- reaction WF$_3$Cl$_3$⁺(g) → WF$_3$Cl$_2$(g) + Cl⁺(g): ωB97M-V//ωB97X-D3(BJ) (remark: not checked against measurements) fragmentation energy at 0 K 4.66 eV
- MoO$_2$Cl$_2$(ads) → MoO$_2$Cl(ads) + Cl(ads) on MoSi$_2$(112) (tetragonal, Si termination, O precoverage 12.1 nm⁻²), slab area 1.24 × 10⁻¹⁴ cm² per cell: rev-vdW-DF2 (remark: this method missed its lab check on clean surfaces' barriers; the layer has a lower arrangement that the search missed; the saddle has no imaginary mode on a rigid slab; the surface itself rearranges; the layer rearranges into a higher form than its reference, and a lower one may exist; may include a further rebuilding of the surface; DFT didn't follow the whole path) energy of the activated complex relative to the reactant in the gas phase 1.15 eV
- gaseous CuO⁺, cation of: copper monoxide: ωB97M-V//ωB97X-D3(BJ) ground-state spin multiplicity (2S + 1) 3
- pseudomorphic niobium on a bare WC (0001) surface terminated by tungsten: RPBE (remark: the same calculation in r2SCAN+rVV10 missed its lab check on wetting) incremental formation energy per atom of layer 1 vs. unstrained bulk metal (negative values indicate wetting) -0.03 eV, energy change per atom on transferring metal from its unstrained bulk to monolayer 2 0.11 eV, energy change per atom on transferring metal from its unstrained bulk to monolayer 3 0.10 eV, areal energy cost of depositing the first monolayer from the bulk metal (negative if favorable) -0.08 J m-2, mean adatom binding energy in the first ML, gas-phase atom reference (positive = bound) 6.42 eV
- wurtzite GaN with Sc on 33.3% of the cation sites, (0001) film at -3% biaxial strain, one quasi-random Ga32Sc16N48 cell: DFT (LDA) (remark: not checked against measurements) open-circuit LA velocity along c, v$_L$^D 7.67 km/s
- gaseous MoO2(NMe2)2, name: bis(dimethylamido)dioxomolybdenum: ωB97M-V//ωB97X-D3(BJ) energy of the optimised cation relative to the vertically ionised molecule -0.26 eV
- non-crystalline Al$_2$O$_3$ with 7.2 surface OH groups per square nanometer, reaction benzotriazole → C6H4N3* + H* (by N-H scission), 1.11 nm² supercell, gas pressure 10 Pa: transition-state theory on HSE06-D3(BJ)//r2SCAN+rVV10 (remark: r2SCAN+rVV10 missed its lab check on sticking probabilities; a higher saddle may lie on the way; includes a surface proton's move; one patch of a glass that a learned potential made; other bonds change too; the product can fall back, so it assumes a further step that takes 1 s; the slab has a lower form; with estimated vibrations) base-10 logarithm of the per-site net rate in s⁻¹ at 150 °C, assuming no competing reactions -5.3, base-10 logarithm of the per-site net rate in s⁻¹ at 250 °C, assuming no competing reactions -4.8, base-10 logarithm of the per-site net rate in s⁻¹ at 350 °C, assuming no competing reactions -6.3, base-10 logarithm of the per-site net rate in s⁻¹ at 450 °C, assuming no competing reactions -7.5
- the reaction 6 Ir(s) + Si2H6(g) → 2 Ir3Si(s) + 3 H2(g): rev-vdW-DF2 (remark: not checked against measurements) ΔE$_{el}$ for the reaction -3.38 eV, free energy of reaction, ΔG$_r$, at 200 °C and a partial pressure of 1 bar for each gas -4.38 eV, free energy of reaction, ΔG$_r$, at 300 °C and a partial pressure of 1 bar for each gas -4.56 eV, free energy of reaction, ΔG$_r$, at 400 °C and a partial pressure of 1 bar for each gas -4.74 eV
- gaseous MoMeCl5, name: pentachloro(methyl)molybdenum: binary-encounter-Bethe (BEB) theory on Hartree-Fock orbitals with an ωB97M-V threshold (remark: not checked against measurements; Hartree-Fock's electronic state may differ from DFT's) Maxwell-averaged electron ionisation rate coefficient ⟨σv⟩ at T$_e$ = 2 eV 3.4e-16 m³/s, Maxwell-averaged electron ionisation rate coefficient ⟨σv⟩ at T$_e$ = 3 eV 3.4e-15 m³/s, Maxwell-averaged electron ionisation rate coefficient ⟨σv⟩ at T$_e$ = 5 eV 2.5e-14 m³/s, Maxwell-averaged electron ionisation rate coefficient ⟨σv⟩ at T$_e$ = 10 eV 1.4e-13 m³/s
- NH$_3$-covered N/Ti-terminated TiN(100), slab area 1.07 × 10⁻¹⁴ cm² per cell: harmonic free energies on optB88-vdW//rev-vdW-DF2 (remark: not checked against measurements; rough, and ignores reactions) equilibrium adlayer density at 200 °C in 10 Pa NH$_3$ 0.0 per nm², equilibrium adlayer density at 300 °C in 10 Pa NH$_3$ 0.0 per nm², equilibrium adlayer density at 400 °C in 10 Pa NH$_3$ 0.0 per nm²
- gaseous Mo(CO)3, name: tricarbonylmolybdenum: binary-encounter-Bethe (BEB) theory on Hartree-Fock orbitals with an ωB97M-V threshold (remark: not checked against measurements; Hartree-Fock's electronic state may differ from DFT's) maximum total EI cross section 14.1 Å², energy of the electron-impact ionisation cross-section maximum 84 eV
- Sc–N bond cleavage in Sc(OH)$_2$(H$_2$O)-NHSc(OH)$_2$(H$_2$O) (a cluster model of ScN) by HF$_2$⁻ in aqueous solution, 3 additional explicit water molecules, 1 M etchant, pathway in which the metal first binds the incoming group: ωB97M-V/SMD//B3LYP-D4 (remark: this method missed its lab check; includes the metal's uptake of water; the metal may hold too few waters; forms with a further bridge, which can be much lower, were left out) relative free energy of the product complex (PC) at 25 °C, with the sum of the isolated reactants set to zero -158.0 kJ mol⁻¹
- c-BP, Sb at the P position, 1 × 10²⁰ neutral defects per cubic centimeter: r2SCAN + T-matrix and Boltzmann transport (remark: this method missed its lab check) phonon thermal conductivity at 200 K 225 W m-1 K-1, phonon thermal conductivity at 400 K 117 W m-1 K-1, phonon thermal conductivity at 600 K 84.1 W m-1 K-1
- a-InGaZnO (In:Ga:Zn = 3:1:1), 42 In atoms, defect-free, melt-quenched sample 2: LAK on r2SCAN geometries (remark: such values missed their lab check, which had only other elements; a learned potential made the glass) mean absolute ¹¹⁵In NQCC (C_Q) over all In nuclei 204 MHz, mean abs(C_Q) of ¹¹⁵In (15 sites, In–O CN = 5) 218 MHz, mean abs(C_Q) of ¹¹⁵In (25 sites, In–O CN = 6) 197 MHz
- F on O's site in amorphous InGaZnO4 of low density (5.24 g/cm³), at an O site originally bonded to Ga at 1.86 Å, Ga at 1.88 Å, Zn at 2.04 Å: HISS (remark: a learned potential made the glass; not checked against measurements; one site in one model) (-/+) defect level below the bottom of the conduction band -0.37 eV
- amorphous In-Ga oxide (In:Ga = 1:2), In atom (neighbours O at 2.07, 2.10, 2.11, 2.20 and 2.30 Å; nearest metal Ga at 3.10 Å; 2.27 Å from the defect) at an O vacancy (charge +1; the missing O was bonded to 1 In and 2 Ga; nearest metals Ga at 1.8 Å, Ga at 2.0 Å, In at 2.3 Å, In at 3.3 Å and Ga at 3.5 Å): DFT-r2SCAN (remark: not checked against measurements; a learned potential made the glass; it may ionize in a larger cell; this method's Ga and In couplings were 30 to 70% too small in two measured radicals; the isotropic part lacks core polarization; this form is never the stable one in HSE06) a$_{iso}$(¹¹⁵In) 217 MHz, ¹¹⁵In HFCC (smallest-magnitude principal component) 211 MHz, principal hyperfine parameter A$_{ii}$ of ¹¹⁵In (second largest in magnitude) 211 MHz, ¹¹⁵In A-tensor principal value (largest by absolute value) 229 MHz